Sn_Ga near the a-Al₂O₃/a-InGa₃Zn₂O₈ interface (d = 0.7 Å from interface 1 into a-InGa₃Zn₂O₈, local coordination 4 × O) was studied in HSE06 hybrid DFT (remark: one site in one model; the glass itself may hold the carrier; includes a wider rearrangement of the stack; not converged with the cell's size; this method missed its lab check), where its defect level (+1/-1) above EV of a-InGa₃Zn₂O₈ equals 2.81 eV, its conduction band minimum of amorphous InGa₃Zn₂O₈ minus the (+1/-1) charge transition level equals 0.05 eV, its defect level (+1/-1) above EV of a-Al₂O₃ equals 2.55 eV and its conduction band minimum of amorphous Al₂O₃ minus the (+1/-1) charge transition level equals 2.88 eV.
interstitial-type O defect near the boundary of non-crystalline HfO₂ on non-crystalline InGa₃Zn₂O₈ (charge-dependent bonding (0: 2 Hf + 1 O, -2: 5 Hf), 4.1 Å within a-HfO₂ from interface 2) was studied in TASK (remark: one site in one model; a metastable level in HSE06; not converged with the cell's size; its depth differs with its charge; the same calculation in HSE06 missed its lab check), where its defect level (-1/-2) above EV of a-InGa₃Zn₂O₈ equals 0.23 eV.